{"formula": "amorphous InGaZnO4 (cooled at 3 K/ps)", "case": "Ga atom (bonded to 4 O at 1.81 to 1.86 Å), defect-free, quenched sample 4", "xc": "r2SCAN", "remark": "such values missed their lab check; a learned potential made the glass", "⁷¹Ga NMR quadrupolar coupling parameter C_Q [MHz]": -14.7, "asymmetry ηQ of the quadrupole coupling tensor": 0.17}